compound, space group, case, theory, theoretical smallest direct gap [eV], measured
roterbärite (CuPdBiSe3), -, "(010) surface plane, t_film = 7.9 Å", hybrid DFT (HSE06), 0.959, -
rhombohedral ScBr3, "R-3, No. 148", "2D sheet, number of layers: 3", DFT (LDA), 2.961, "bulk ScBr3 (R-3): optical gap 3.5 eV (p to d band edge, approximate, optical absorption)"